Q: What does DFT-HSE06 give for the (110) facet of orthorhombic Mg-Zr-Pt compound Mg₃ZrPt₂ in Pmc2₁, No. 26 (3.7 Å thick film) (remark: doubtful: it includes the strain energy of another functional's geometry)?
A: The surface energy γ is 1.35 J/m².

Task: estimate the r2SCAN+rVV10 result for the (001) facet of tetragonal ZrNi₄P₂ (zirconium nickel phosphide) in P4₂/mnm, No. 136 (3.5 Å thick film).
Answer: calculated bandgap 0.00 eV

Task: estimate the rVV10 result for a Si-on-C substitution (SiC) in trigonal ZnC (zinc carbide) in P3̄m1, No. 164 (1 out of 18).
Answer: substitution energy E_sub 2.94 eV

Q: What does rVV10 give for a neutral H interstitial defect (Hᵢ) in monoclinic CoI₃ (cobalt iodide) in C2/m, No. 12 (calculated in a cell of 32 atoms)?
A: The net spin magnetisation per cell is 1 μ_B and the maximum local spin moment is 0.618 μ_B.

Q: What does DFT-PBEsol give for a Pt-on-Al substitution (PtAl) (next to 2 Co and 6 Ru) in orthorhombic Ru-Co-Al compound Ru₂CoAl₃ in Fmmm, No. 69 (1 out of 12)?
A: The density of states within about 0.4 eV of the Fermi energy is 0.644 states/eV per atom.

Task: estimate the PET-OMat-S (machine-learned potential) result for Ag3Br2Cl3 in Cm.
Answer: average volume per atom 28.3 A^3/atom

Q: What does DFT-HSE06 give for the (001) facet of tetragonal Zr₄TaN₄ (zirconium tantalum nitride) in I4/m, No. 87 (4.6 Å thick film)?
A: The calculated bandgap is 0.00 eV.

Task: estimate the LDA (VWN) result for a 2D slab of hexagonal Te₂Se in P6₃mc, No. 186 (layer count 2).
Answer: hole conductivity effective mass (directional harmonic mean) 1.652 m_e